First-principles data

At the hybrid DFT (HSE06) level, the (112̄0) face of AlGaNP in P3m1 (7.0 Å thick film) shows a calculated smallest direct gap of 2.027 eV.
According to PW91, Hf₂N₂O in I4/mmm has a calculated smallest direct gap of 2.230 eV.